Computed values

compound, case, functional, remark, initial-state Zn 1s core-level binding energy shift relative to the Zn average in the defect-free film [eV], initial-state Zn 1s core-level shift (CLS) from the same atom's binding energy in the pristine structure [eV]
a-InGaZnO4 (cooling rate 270 K/ps), "Zn atom (bonded to 4 O; 3.87 Å from the defect) at an O vacancy (charge 0; the missing O was bonded to 1 In, 2 Ga and 1 Zn; nearest metals In at 1.2 Å, Ga at 1.7 Å, Ga at 2.3 Å, Zn at 2.6 Å and In at 3.6 Å)", DFT (r2SCAN), not checked against measurements; a learned potential made the glass; with the core hole its sign may differ, -0.03, 0.11